Relaxed structures from a DFT study of these cases:
- a Si vacancy with added 3 H near the interface of HfO2/SiO2 on Si(001)
- a Si vacancy near the interface of HfO2/SiO2 on Si(001)

They can include metastable forms and reference structures, such as a clean host or a free molecule. Learned potentials proposed many of the starting structures, and made any amorphous part.

A periodic cell (H7Hf33O130Si121, charge -1), relaxed in r2SCAN:
291
Lattice="10.8885 0 0 0 10.8885 0 1.0762 -0.3654 37.9438" pbc="T T T"
O 2.86 2.736 0.108
O 8.325 8.115 0.161
Si 9.468 9.272 0.245
Si 4.04 3.861 0.269
Si 1.602 1.739 0.405
Si 2.012 7.054 0.362
Si 4.111 9.39 0.401
Si 7.209 6.976 0.481
Si 7.52 1.801 0.552
Si 9.191 3.583 0.587
Si 0.25 8.154 1.524
Si 2.837 0.056 1.597
Si 5.682 2.785 1.628
Si 8.493 0.024 1.698
Si 3.037 5.469 1.704
Si 5.642 8.201 1.728
Si 0.111 2.772 1.839
Si 8.317 5.39 1.779
Si 4.284 1.386 2.958
Si 9.794 6.801 2.981
Si 1.538 9.537 2.982
Si 7.044 9.579 3.033
Si 6.931 4.105 3.137
Si 1.57 4.166 3.058
Si 4.35 6.809 3.114
Si 9.792 1.3 3.178
Si 5.641 0.037 4.37
Si 2.942 2.747 4.36
Si 8.352 2.711 4.422
Si 0.223 5.5 4.428
Si 2.919 8.196 4.372
Si 8.414 8.172 4.356
Si 5.652 5.467 4.516
Si 0.266 10.842 4.479
Si 4.292 9.554 5.746
Si 1.621 1.381 5.768
Si 6.995 1.367 5.777
Si 4.258 4.089 5.795
Si 9.731 4.1 5.753
Si 7.065 6.835 5.783
Si 1.576 6.856 5.777
Si 9.747 9.503 5.787
Si 2.958 0.026 7.149
Si 8.38 0 7.113
Si 0.219 2.738 7.096
Si 5.647 2.737 7.131
Si 2.916 5.482 7.132
Si 5.669 8.194 7.106
Si 8.398 5.458 7.155
Si 0.213 8.167 7.166
Si 4.32 1.387 8.514
Si 9.756 1.369 8.461
Si 1.537 4.129 8.469
Si 7.01 4.088 8.493
Si 4.305 6.833 8.48
Si 9.746 6.815 8.541
Si 1.58 9.54 8.503
Si 7.039 9.525 8.48
Si 5.703 -0.003 9.828
Si 8.393 2.717 9.823
Si 2.924 2.793 9.796
Si 5.667 5.481 9.843
Si 11.079 -0.01 9.851
Si 11.091 5.453 9.899
Si 2.957 8.193 9.868
Si 8.373 8.179 9.896
Si 1.59 1.392 11.103
Si 7.113 1.283 11.183
Si 9.677 4.098 11.223
Si 4.202 4.22 11.168
Si 1.555 6.864 11.234
Si 4.377 9.54 11.207
Si 7.013 6.803 11.253
Si 9.713 9.548 11.29
H 6.285 2.2 11.981
H 4.985 3.373 12.09
Si 3.037 0.119 12.433
Si 11.065 2.662 12.448
Si 8.304 5.419 12.648
Si 2.934 5.564 12.602
Si 5.687 8.173 12.646
Si 11.107 8.208 12.626
Si 8.341 -0.021 12.713
H 5.392 2.168 13.729
Si 1.548 4.047 13.713
Si 1.704 9.644 13.761
Si 9.725 6.81 13.944
Si 9.76 1.373 13.958
Si 6.96 4.051 14.008
Si 4.268 1.234 14.105
Si 4.287 6.87 14.064
Si 7.001 9.494 14.165
Si 2.602 2.514 15.109
Si 10.971 5.2 15.091
Si 0.542 0.212 15.171
Si 8.719 3.089 15.196
Si 3.274 8.706 15.231
Si 5.955 5.732 15.31
Si 5.078 10.301 15.34
Si 8.242 7.871 15.473
O 1.486 1.453 15.675
O 9.939 4.082 15.76
O 7.002 6.885 15.844
H 0.896 5.853 16.147
O 3.032 3.373 16.427
O 8.174 2.27 16.523
O 11.197 10.236 16.561
O 5.172 5.358 16.713
O 2.458 8.59 16.695
H 5.377 10.652 16.76
O 8.927 8.143 16.965
Si 1.282 9.354 17.527
Si 7.869 2.73 18.028
Si 2.587 3.423 17.973
O 6.455 3.517 18.044
O 10.024 5.946 18.002
O 1.065 4.009 18.121
Si 5.316 4.658 18.137
Si 9.784 7.537 18.201
O 11.218 8.281 18.283
O 2.685 1.937 18.591
O 9.217 3.499 18.56
Si 10.492 4.527 18.648
O 3.818 4.255 18.659
O 1.994 10.276 18.664
O 7.529 1.457 18.947
O 5.934 5.616 19.305
Si 2.071 0.77 19.498
O 8.996 7.756 19.646
O 11.447 1.265 19.871
O 6.676 10.069 19.988
O 10.718 4.795 20.229
Si 7.548 0.541 20.252
O 9.132 0.232 20.504
Si 6.376 5.197 20.803
O 2.923 0.589 20.864
Si 10.406 1.031 21.054
O 7.82 4.547 21.102
Si 9.19 7.997 21.236
Hf 5.999 8.793 21.299
O 5.277 4.16 21.438
O 6.368 6.661 21.531
O 7.061 1.228 21.629
O 10.349 8.963 21.627
O 3.245 5.765 21.669
Hf 9.714 4.472 21.815
O 10.046 2.42 21.896
O 4.147 8.237 21.907
O 9.321 6.587 22.097
O 7.844 8.568 22.066
O 2.836 3.152 22.164
Si 3.881 4.369 22.187
O 1.546 7.706 22.158
O 11.09 0.296 22.334
Si 3.008 7.189 22.378
O 5.403 10.272 22.569
Hf 3.132 1.04 22.767
Hf 0.696 9.244 23.132
O 11.284 4.818 23.151
Hf 7.575 6.631 23.333
O 2.592 9.963 23.292
Hf 6.574 0.856 23.512
O 4.89 1.953 23.569
O 1.596 1.824 23.749
O 3.837 4.598 23.85
O 6.462 5.002 23.828
Hf 10.438 1.552 23.945
O 8.409 1.987 23.998
O 8.853 4.87 23.963
O 3.338 7.205 24.054
O 5.875 7.61 24.059
Hf 4.443 9.194 24.119
Hf 1.842 3.837 24.173
Hf 10.424 6.042 24.727
O 11.458 7.838 24.668
O 10.629 10.614 24.729
O 8.722 7.458 24.79
O 6.222 10.153 24.882
Hf 7.502 3.608 25.011
Hf 5.033 5.922 24.987
O 3.717 0.338 25.067
O 10.993 3.076 25.26
O 6.575 1.676 25.532
O 1.372 5.487 25.469
Hf 4.534 2.2 25.705
O 2.713 3.02 25.904
O 5.584 4.011 25.942
Hf 2.153 7.322 26.009
O 3.712 8.776 26.028
O 6.694 6.277 26.33
O 3.753 6.024 26.511
O 8.602 9.775 26.519
O 9.784 6.001 26.607
Hf 6.821 -0.235 26.742
O 1.454 0.78 26.849
Hf 8.294 7.59 26.779
Hf 10.521 10.427 26.783
O 7.992 3.761 26.907
O 1.279 9.127 26.868
Hf 3.021 10.479 26.901
O 9.921 1.456 27.035
Hf 0.936 2.72 27.153
O 4.687 0.907 27.352
O 6.486 8.832 27.552
Hf 6.505 4.919 27.892
O 9.969 7.95 28.018
O 1.942 6.911 28.071
O 7.26 1.14 28.183
O 10.386 3.918 28.199
O 2.232 3.8 28.319
Hf 8.873 2.5 28.374
O 4.896 3.686 28.47
Hf 3.377 5.477 28.494
O 8.02 6.174 28.55
Hf 9.952 5.86 28.745
O 5.219 6.402 28.847
O 2.771 9.725 28.866
O 10.615 10.339 28.869
Hf 0.83 8.517 28.973
Hf 5.59 1.885 29.198
O 0.92 1.872 29.346
O 7.294 3.472 29.401
Hf 5.757 8.341 29.381
O 5.404 10.499 29.662
O 3.72 1.514 29.892
O 11.065 6.94 30.108
Hf 2.35 2.977 30.197
O 9.273 1.884 30.269
O 2.897 5.12 30.38
O 7.373 8.213 30.359
Hf 3.599 10.372 30.52
Hf 10.894 0.494 30.579
O 9.532 4.669 30.735
O 4.4 8.481 30.886
O 0.915 9.366 30.881
O 5.844 2.505 31.233
Hf 7.922 3.248 31.39
O 1.936 0.861 31.6
O 1.048 3.691 31.651
Si 7.705 8.407 31.929
Si 10.57 4.507 31.954
O 3.496 3.385 32.066
O 7.065 4.933 32.066
Hf 11.159 7.871 32.134
O 9.166 7.845 32.187
O 9.875 0.096 32.27
O 2.389 7.215 32.251
O 7.457 9.955 32.303
Si 4.825 2.6 32.507
Hf 2.507 5.187 32.458
O 7.801 1.708 32.618
O 11.229 5.818 32.617
O 6.496 7.593 32.747
O 3.199 9.839 32.695
Si 8.402 0.249 32.915
O 4.251 1.116 32.872
O 4.718 5.948 32.937
Si 2.736 0.477 32.989
Hf 4.048 7.956 32.953
O 9.749 3.596 33.056
Si 6.369 5.94 33.086
O 5.437 3.314 33.838
O 11.185 8.726 33.919
O 1.914 0.78 34.309
O 2.433 5.205 34.417
O 8.252 0.068 34.537
O 7.179 5.838 34.497
Si 9.973 3.442 34.721
O 3.406 7.624 34.806
O 11.5 2.886 35.052
O 8.775 2.514 35.24
O 9.248 7.47 35.222
O 3.478 2.542 35.308
O 9.629 4.918 35.268
Si 1.947 1.96 35.436
Si 5.105 2.8 35.369
Si 2.433 6.46 35.437
Si 10.744 8.144 35.353
O 6.189 1.569 35.511
Si 8.476 6.064 35.466
Si 7.803 1.243 35.553
O 11.812 6.984 35.711
O 5.435 3.813 36.601
O 10.801 9.23 36.587
O 1.858 1.273 36.897
O 2.862 5.895 36.897
O 8.158 0.783 37.047
O 7.856 6 36.962
H 5.835 9.594 37.13
H 10.748 3.635 37.197
O 4.107 7.889 37.858

A periodic cell (H7Hf33O130Si121, charge -1), relaxed in r2SCAN:
291
Lattice="10.8885 0 0 0 10.8885 0 1.0762 -0.3654 37.9438" pbc="T T T"
O 2.856 2.737 0.106
O 8.321 8.116 0.16
Si 9.464 9.273 0.245
Si 4.036 3.862 0.269
Si 1.598 1.739 0.405
Si 2.008 7.054 0.362
Si 4.107 9.391 0.399
Si 7.205 6.977 0.481
Si 7.517 1.803 0.552
Si 9.188 3.584 0.586
Si 0.245 8.154 1.523
Si 2.833 0.057 1.596
Si 5.678 2.787 1.627
Si 8.489 0.025 1.697
Si 3.033 5.47 1.703
Si 5.637 8.202 1.726
Si 0.108 2.773 1.838
Si 8.314 5.391 1.778
Si 4.28 1.388 2.956
Si 9.789 6.801 2.981
Si 1.533 9.537 2.981
Si 7.039 9.58 3.032
Si 6.927 4.107 3.136
Si 1.566 4.166 3.057
Si 4.346 6.811 3.113
Si 9.789 1.3 3.177
Si 5.636 0.039 4.367
Si 2.939 2.747 4.358
Si 8.348 2.711 4.42
Si 0.219 5.5 4.427
Si 2.914 8.197 4.371
Si 8.41 8.173 4.355
Si 5.648 5.469 4.515
Si 0.262 10.842 4.478
Si 4.287 9.557 5.743
Si 1.619 1.379 5.765
Si 6.99 1.368 5.775
Si 4.254 4.091 5.794
Si 9.729 4.099 5.752
Si 7.06 6.838 5.784
Si 1.571 6.856 5.775
Si 9.742 9.503 5.786
Si 2.954 0.026 7.15
Si 8.373 -0.001 7.111
Si 0.218 2.735 7.093
Si 5.64 2.736 7.128
Si 2.912 5.484 7.131
Si 5.662 8.199 7.105
Si 8.396 5.459 7.15
Si 0.211 8.169 7.164
Si 4.316 1.387 8.516
Si 9.757 1.362 8.455
Si 1.538 4.124 8.466
Si 7.007 4.088 8.485
Si 4.295 6.843 8.478
Si 9.742 6.816 8.536
Si 1.577 9.54 8.505
Si 7.027 9.533 8.484
Si 5.689 -0.001 9.841
Si 8.388 2.707 9.808
Si 2.917 2.786 9.8
Si 5.656 5.481 9.827
Si 11.077 -0.011 9.854
Si 11.092 5.453 9.889
Si 2.954 8.202 9.877
Si 8.369 8.183 9.887
Si 1.597 1.374 11.113
Si 7.115 1.284 11.184
Si 9.688 4.078 11.198
Si 4.204 4.222 11.159
Si 6.985 6.821 11.233
Si 1.552 6.859 11.232
Si 4.345 9.568 11.232
Si 9.711 9.54 11.289
H 6.263 2.171 11.99
H 4.949 3.337 12.078
Si 11.078 2.666 12.443
Si 3.044 0.162 12.499
Si 8.328 5.444 12.581
Si 2.926 5.55 12.596
Si 5.68 8.192 12.643
Si 11.097 8.192 12.626
Si 8.331 -0.036 12.71
H 6.141 3.143 13.692
Si 1.582 4.012 13.727
Si 1.691 9.633 13.75
Si 9.791 1.337 13.934
Si 4.428 1.396 13.948
Si 9.721 6.787 13.954
Si 4.249 6.906 14.044
Si 7.106 4.199 14.174
Si 6.976 9.513 14.176
Si 2.678 2.433 15.069
Si 11.003 5.181 15.084
Si 0.567 0.197 15.18
Si 8.812 3.003 15.248
Si 3.275 8.75 15.228
Si 5.031 10.412 15.259
Si 5.869 5.822 15.354
Si 8.234 7.886 15.467
O 1.502 1.441 15.676
O 9.975 4.058 15.772
O 6.993 6.899 15.852
H 0.899 5.863 16.141
O 3.071 3.317 16.404
O 8.244 2.19 16.559
O 11.197 10.237 16.577
H 5.35 -0.16 16.686
O 5.099 5.442 16.749
O 2.473 8.613 16.701
O 8.936 8.129 16.955
Si 1.286 9.352 17.536
Si 2.6 3.379 17.938
O 6.484 3.564 17.894
Si 7.871 2.737 18.026
O 10.038 5.93 17.992
O 1.079 3.983 18.098
Si 5.308 4.653 18.123
Si 9.793 7.521 18.191
O 11.226 8.261 18.275
O 2.689 1.904 18.58
O 9.219 3.499 18.561
O 3.829 4.204 18.648
Si 10.512 4.512 18.638
O 1.977 10.255 18.7
O 7.447 1.531 18.997
O 5.941 5.57 19.309
Si 2.072 0.76 19.51
O 8.998 7.74 19.634
O 0.569 1.28 19.887
O 6.669 10.085 19.993
O 10.736 4.779 20.219
Si 7.534 0.56 20.262
O 9.128 0.261 20.455
Si 6.377 5.186 20.815
O 2.927 0.588 20.877
Si 10.397 1.04 21.05
O 7.823 4.544 21.114
Si 9.193 7.993 21.221
Hf 5.996 8.801 21.3
O 5.279 4.151 21.453
O 6.365 6.66 21.523
O 10.352 8.963 21.603
O 7.079 1.218 21.661
O 3.25 5.764 21.669
Hf 9.726 4.476 21.808
O 10.036 2.425 21.9
O 4.145 8.239 21.904
O 9.326 6.588 22.09
O 7.846 8.566 22.053
O 2.836 3.151 22.176
Si 3.88 4.369 22.195
O 1.544 7.703 22.155
O 11.054 0.291 22.335
Si 3.007 7.19 22.375
O 5.398 10.274 22.577
Hf 3.136 1.039 22.778
Hf 0.688 9.242 23.124
O 11.286 4.82 23.15
Hf 7.576 6.631 23.326
O 2.582 9.962 23.294
Hf 6.572 0.851 23.535
O 4.894 1.957 23.582
O 1.587 1.818 23.744
O 6.462 5.006 23.828
Hf 10.43 1.548 23.948
O 3.833 4.602 23.856
O 8.405 1.986 24.012
O 8.853 4.87 23.96
O 3.337 7.207 24.052
O 5.875 7.612 24.052
Hf 4.437 9.192 24.119
Hf 1.838 3.832 24.175
Hf 10.421 6.04 24.728
O 11.454 7.836 24.662
O 10.625 10.61 24.731
O 8.717 7.457 24.787
O 6.215 10.147 24.894
Hf 7.502 3.611 25.012
Hf 5.034 5.925 24.987
O 3.713 0.339 25.065
O 10.991 3.076 25.26
O 6.573 1.673 25.548
O 1.369 5.486 25.469
Hf 4.534 2.202 25.714
O 2.71 3.016 25.904
O 5.583 4.013 25.94
Hf 2.149 7.321 26.007
O 3.709 8.775 26.028
O 6.69 6.277 26.331
O 3.751 6.025 26.51
O 8.596 9.774 26.523
O 9.781 6.001 26.606
Hf 6.813 -0.238 26.754
O 1.449 0.778 26.849
Hf 8.29 7.589 26.779
Hf 10.516 10.425 26.784
O 7.99 3.761 26.908
O 1.274 9.125 26.867
Hf 3.016 10.478 26.9
O 9.917 1.456 27.037
Hf 0.932 2.718 27.154
O 4.684 0.899 27.355
O 6.483 8.825 27.556
Hf 6.501 4.918 27.892
O 9.966 7.95 28.017
O 1.937 6.909 28.07
O 7.259 1.137 28.192
O 10.383 3.918 28.2
O 2.23 3.797 28.319
Hf 8.869 2.5 28.376
O 4.894 3.678 28.463
Hf 3.371 5.476 28.492
O 8.016 6.174 28.549
Hf 9.948 5.859 28.745
O 5.215 6.396 28.849
O 2.766 9.723 28.865
O 10.612 10.338 28.871
Hf 0.827 8.516 28.973
Hf 5.588 1.883 29.202
O 0.917 1.871 29.346
O 7.291 3.473 29.403
Hf 5.754 8.335 29.385
O 5.401 10.494 29.663
O 3.717 1.512 29.894
O 11.061 6.94 30.108
Hf 2.347 2.976 30.198
O 9.272 1.885 30.271
O 2.894 5.118 30.379
O 7.37 8.208 30.363
Hf 3.595 10.369 30.52
Hf 10.891 0.494 30.581
O 9.529 4.669 30.734
O 4.394 8.477 30.886
O 0.914 9.365 30.881
O 5.84 2.505 31.234
Hf 7.919 3.249 31.392
O 1.933 0.86 31.601
O 1.044 3.69 31.651
Si 7.701 8.406 31.931
Si 10.566 4.507 31.954
O 3.492 3.384 32.066
O 7.061 4.933 32.066
Hf 11.156 7.871 32.135
O 9.163 7.844 32.189
O 9.87 0.094 32.27
O 2.385 7.215 32.252
O 7.453 9.954 32.304
Si 4.821 2.6 32.509
Hf 2.503 5.187 32.458
O 7.797 1.707 32.617
O 11.226 5.818 32.617
O 3.196 9.839 32.695
O 6.492 7.592 32.75
Si 8.398 0.248 32.916
O 4.248 1.115 32.873
O 4.714 5.947 32.938
Si 2.733 0.477 32.99
Hf 4.045 7.955 32.954
O 9.745 3.596 33.055
Si 6.365 5.939 33.087
O 5.433 3.315 33.838
O 11.182 8.726 33.919
O 1.911 0.779 34.309
O 2.428 5.205 34.416
O 8.248 0.069 34.537
O 7.175 5.836 34.498
Si 9.969 3.442 34.72
O 3.401 7.623 34.807
O 11.495 2.885 35.05
O 8.77 2.515 35.239
O 9.244 7.47 35.222
O 3.474 2.542 35.307
O 9.626 4.918 35.267
Si 1.943 1.96 35.436
Si 5.101 2.8 35.37
Si 2.429 6.458 35.438
Si 10.74 8.144 35.353
O 6.185 1.57 35.512
Si 8.473 6.064 35.466
Si 7.798 1.244 35.553
O 11.807 6.983 35.712
O 5.431 3.815 36.601
O 10.798 9.23 36.586
O 1.854 1.273 36.897
O 2.857 5.894 36.898
O 8.155 0.783 37.046
O 7.853 5.999 36.962
H 5.83 9.594 37.128
H 10.746 3.636 37.197
O 4.102 7.889 37.857

A periodic cell (H7Hf33O130Si121, net moment 1 μB), relaxed in r2SCAN:
291
Lattice="10.8885 0 0 0 10.8885 0 1.0762 -0.3654 37.9438" pbc="T T T"
O 2.865 2.732 0.119
O 8.328 8.115 0.174
Si 9.472 9.27 0.239
Si 4.044 3.858 0.262
Si 1.603 1.735 0.397
Si 2.016 7.049 0.352
Si 4.117 9.386 0.39
Si 7.525 1.8 0.54
Si 7.212 6.972 0.475
Si 9.197 3.58 0.578
Si 0.255 8.15 1.514
Si 2.841 0.052 1.587
Si 5.688 2.783 1.619
Si 8.497 0.023 1.689
Si 3.041 5.465 1.696
Si 5.645 8.197 1.721
Si 0.114 2.768 1.833
Si 8.323 5.385 1.772
Si 4.289 1.381 2.944
Si 1.576 4.161 3.048
Si 9.801 6.797 2.971
Si 1.543 9.53 2.971
Si 7.048 9.576 3.022
Si 6.938 4.1 3.127
Si 4.355 6.804 3.105
Si 9.796 1.296 3.17
Si 2.948 2.74 4.347
Si 8.42 8.169 4.341
Si 5.644 0.033 4.357
Si 8.358 2.707 4.413
Si 0.23 5.495 4.418
Si 2.922 8.189 4.362
Si 5.659 5.461 4.504
Si 0.27 10.835 4.466
Si 9.741 4.096 5.743
Si 4.294 9.549 5.731
Si 1.624 1.373 5.753
Si 6.998 1.363 5.762
Si 4.265 4.081 5.78
Si 1.583 6.846 5.769
Si 7.072 6.832 5.766
Si 9.752 9.496 5.774
Si 2.956 0.016 7.134
Si 8.383 -0.003 7.094
Si 0.231 2.732 7.085
Si 5.65 2.73 7.118
Si 2.927 5.469 7.122
Si 8.408 5.458 7.137
Si 5.672 8.186 7.086
Si 0.219 8.16 7.154
Si 9.762 1.362 8.441
Si 4.322 1.372 8.493
Si 1.562 4.11 8.465
Si 7.019 4.088 8.468
Si 4.314 6.823 8.466
Si 9.757 6.807 8.53
Si 1.583 9.529 8.495
Si 7.042 9.518 8.455
Si 5.697 -0.021 9.801
Si 11.076 -0.015 9.835
Si 8.398 2.717 9.795
Si 2.953 2.77 9.807
Si 5.678 5.463 9.834
Si 11.112 5.441 9.88
Si 2.965 8.176 9.854
Si 8.376 8.181 9.87
Si 7.069 1.317 11.138
Si 1.585 1.38 11.094
Si 9.698 4.084 11.196
Si 4.25 4.186 11.154
Si 1.577 6.837 11.226
Si 7.002 6.824 11.227
Si 4.372 9.531 11.195
Si 9.691 9.562 11.273
H 6.135 2.266 11.798
Si 2.993 0.071 12.422
Si 11.07 2.656 12.443
Si 2.969 5.509 12.597
Si 8.386 5.502 12.579
Si 5.683 8.178 12.642
Si 11.101 8.201 12.602
Si 8.289 0.005 12.698
H 6.22 3.417 13.388
H 5.293 1.976 13.543
Si 1.551 4.037 13.715
Si 1.676 9.614 13.77
Si 9.77 1.336 13.932
Si 9.751 6.833 13.973
Si 4.252 6.893 14.045
Si 4.2 1.167 14.112
Si 7.141 4.277 14.159
Si 6.986 9.504 14.167
Si 2.585 2.51 15.122
Si 10.992 5.2 15.099
Si 0.533 0.186 15.185
Si 8.793 2.999 15.244
Si 3.243 8.697 15.251
Si 5.871 5.846 15.375
Si 5.06 10.273 15.361
Si 8.249 7.906 15.49
O 1.466 1.442 15.666
O 9.944 4.075 15.742
O 6.999 6.924 15.858
H 0.908 5.839 16.165
O 3.022 3.363 16.435
O 8.22 2.203 16.553
O 11.19 10.223 16.573
O 2.439 8.574 16.709
O 5.098 5.457 16.756
H 5.353 10.645 16.776
O 8.938 8.155 16.969
Si 1.274 9.349 17.557
O 6.47 3.573 17.875
Si 7.855 2.746 18.034
Si 2.579 3.41 17.989
O 10.023 5.945 17.986
O 1.059 4.008 18.122
Si 5.309 4.67 18.142
Si 9.777 7.533 18.221
O 11.212 8.275 18.302
O 9.207 3.513 18.543
O 2.678 1.922 18.59
O 3.825 4.231 18.661
Si 10.489 4.535 18.666
O 1.992 10.277 18.673
O 7.427 1.538 18.994
O 5.955 5.582 19.313
Si 2.071 0.768 19.525
O 8.973 7.747 19.644
O 11.45 1.269 19.884
O 6.656 10.092 19.99
O 10.709 4.807 20.235
Si 7.522 0.565 20.266
O 9.119 0.274 20.438
Si 6.382 5.2 20.829
O 2.928 0.587 20.879
Si 10.386 1.044 21.053
O 7.823 4.541 21.105
Si 9.183 8.005 21.236
Hf 5.99 8.816 21.319
O 5.276 4.165 21.448
O 6.376 6.676 21.525
O 10.358 8.966 21.586
O 7.073 1.224 21.662
O 3.245 5.768 21.667
Hf 9.712 4.48 21.84
O 10.034 2.434 21.892
O 4.14 8.242 21.885
O 9.312 6.598 22.095
O 7.846 8.59 22.067
O 2.842 3.152 22.171
Si 3.878 4.376 22.198
O 1.541 7.708 22.151
O 11.034 0.292 22.337
Si 3.005 7.196 22.373
O 5.38 10.292 22.582
Hf 3.144 1.043 22.792
Hf 0.684 9.244 23.125
O 11.286 4.827 23.154
Hf 7.574 6.652 23.346
O 2.575 9.966 23.292
Hf 6.572 0.859 23.546
O 4.896 1.97 23.59
O 1.584 1.821 23.737
O 6.463 5.02 23.823
O 3.83 4.611 23.855
Hf 10.428 1.549 23.957
O 8.404 1.996 24.007
O 8.853 4.878 23.959
O 3.337 7.218 24.048
O 5.87 7.628 24.05
Hf 4.429 9.205 24.131
Hf 1.838 3.836 24.179
Hf 10.423 6.045 24.739
O 11.456 7.839 24.661
O 10.625 10.611 24.733
O 8.725 7.468 24.796
O 6.213 10.155 24.896
Hf 7.497 3.618 25.014
Hf 5.031 5.933 24.987
O 3.71 0.344 25.058
O 10.992 3.08 25.26
O 1.372 5.489 25.473
O 6.576 1.68 25.551
Hf 4.535 2.209 25.724
O 2.71 3.018 25.902
O 5.58 4.02 25.932
Hf 2.149 7.326 26.011
O 3.708 8.781 26.033
O 6.694 6.278 26.324
O 3.752 6.032 26.509
O 8.595 9.779 26.527
O 9.782 6.002 26.613
Hf 6.809 -0.238 26.761
O 1.447 0.782 26.847
Hf 8.289 7.596 26.789
Hf 10.514 10.429 26.788
O 7.989 3.765 26.907
O 1.272 9.127 26.868
Hf 3.012 10.482 26.905
O 9.916 1.46 27.033
Hf 0.93 2.721 27.159
O 4.684 0.895 27.353
O 6.487 8.82 27.556
Hf 6.502 4.921 27.892
O 9.964 7.952 28.023
O 1.938 6.912 28.071
O 7.259 1.139 28.193
O 10.382 3.92 28.203
O 2.232 3.798 28.319
Hf 8.869 2.502 28.377
O 4.897 3.672 28.452
Hf 3.37 5.478 28.492
O 8.014 6.178 28.55
Hf 9.947 5.86 28.752
O 5.216 6.393 28.847
O 2.763 9.727 28.865
O 10.612 10.341 28.872
Hf 0.826 8.518 28.975
Hf 5.59 1.885 29.203
O 0.918 1.873 29.344
O 7.291 3.476 29.402
Hf 5.757 8.332 29.387
O 5.401 10.489 29.657
O 3.72 1.511 29.894
O 11.063 6.941 30.111
Hf 2.349 2.975 30.198
O 9.272 1.888 30.271
O 2.899 5.117 30.379
O 7.373 8.206 30.364
Hf 3.598 10.368 30.518
Hf 10.892 0.496 30.582
O 9.529 4.672 30.736
O 4.395 8.475 30.885
O 0.914 9.367 30.882
O 5.843 2.505 31.233
Hf 7.92 3.249 31.392
O 1.935 0.862 31.601
O 1.046 3.693 31.649
Si 7.703 8.407 31.933
Si 10.569 4.509 31.953
O 3.494 3.383 32.067
O 7.064 4.933 32.068
Hf 11.157 7.871 32.133
O 9.164 7.847 32.196
O 9.872 0.095 32.27
O 2.387 7.215 32.252
O 7.452 9.956 32.302
Si 4.823 2.6 32.507
Hf 2.506 5.188 32.456
O 7.799 1.71 32.622
O 11.227 5.818 32.619
O 3.199 9.839 32.693
O 6.493 7.594 32.752
Si 8.398 0.249 32.913
O 4.251 1.116 32.877
O 4.716 5.946 32.939
Si 2.736 0.477 32.988
Hf 4.047 7.955 32.952
O 9.749 3.596 33.056
Si 6.366 5.941 33.087
O 5.436 3.315 33.837
O 11.191 8.723 33.921
O 1.915 0.778 34.309
O 2.428 5.2 34.416
O 8.252 0.066 34.536
O 7.178 5.837 34.499
Si 9.973 3.441 34.717
O 3.404 7.621 34.809
O 11.499 2.885 35.056
O 8.777 2.513 35.245
O 9.249 7.468 35.229
O 3.478 2.541 35.316
O 9.63 4.915 35.271
Si 1.947 1.959 35.431
Si 5.106 2.798 35.365
Si 2.432 6.456 35.433
Si 10.747 8.14 35.351
Si 7.803 1.242 35.547
O 6.19 1.569 35.516
Si 8.477 6.062 35.461
O 11.813 6.983 35.724
O 5.435 3.812 36.601
O 10.801 9.229 36.587
O 1.857 1.272 36.897
O 2.865 5.887 36.895
O 8.158 0.777 37.044
O 7.859 5.996 36.962
H 5.844 9.591 37.124
H 10.765 3.64 37.196
O 4.112 7.884 37.858
